Computed values

Compound; Space group; Case; Method; Remark; Surface energy per unit area [J/m²]; measured
Ni₃Al₄; No. 12; (001) surface, film 4.5 angstroms in thickness; AM05; doubtful: it includes the strain energy of another functional's geometry; 1.79; -
Cd₄HgTe₅; No. 44; (100) surface, film 6.9 angstroms in thickness; PBE; doubtful: it includes the strain energy of another functional's geometry; 0.27; -
Li2ClF; P4/mmm; (110) surface, 4.8 Å film; PBEsol; doubtful: it includes the strain energy of another functional's geometry; 0.00; -
LiNiCdIn; F-43m; (110) surface, 9.0 Å film; PET-OMat-S (machine-learned potential); -; 0.85; -
Hf₃NbN₄; No. 12; (100) surface, film 5.2 angstroms in thickness; PBE; -; 2.77; -
HfNbCN; No. 160; (11-20) surface, film 4.8 angstroms in thickness; r2SCAN; doubtful: it includes the strain energy of another functional's geometry; 3.18; -
W₂Ag; No. 164; (11-20) surface, film 11.6 angstroms in thickness; PBE; -; 2.16; -
GaAs; -; (110) surface, film 10.0 angstroms in thickness; PBEsol; -; 0.69; surface energy = 0.76 J/m² ((110) face, fracture surface energy)
TiAuAg₂; No. 123; (110) surface, film 7.1 angstroms in thickness; SevenNet-0 (machine-learned potential); -; 0.81; -
Ge₅C; No. 44; (100) surface, film 7.6 angstroms in thickness; RPBE; doubtful: it includes the strain energy of another functional's geometry; 0.75; -
orthorhombic ZnSiN₂; -; (100) surface, film 7.9 angstroms in thickness; PBE; -; 1.80; -
B1 HfN; -; (001) surface, film 20.4 angstroms in thickness; SevenNet-0 (machine-learned potential); -; 1.02; -